Calculated properties

N_O defect in amorphous InGaZnO₄ with a low mass density of 4.75 g cm⁻³, O site with bonds of 1.88 Å to Ga, 2.01 Å to Zn, and 2.26 and 2.45 Å to In before substitution | HSE06 (remark: a learned potential made the glass; not checked against measurements, and a related check on crystals missed; a single hole may be bound too weakly; one site in one model) | effective Hubbard correlation energy U of the defect -0.71 eV